[G₀W₀@r²SCAN (with r²SCAN's spin-orbit coupling added)] ZnBeGe2N4 in I-4: minimum vertical band gap from one-shot GW with spin-orbit coupling = 4.13 eV, computed difference between the direct and fundamental band gaps (G0W0+SOC) = 0.00 eV